Calculated properties

Ti4NbCN4 (space group No. 139), (001) slab, 10.6-Å-thick slab / r²SCAN / workfunction: 2.79 eV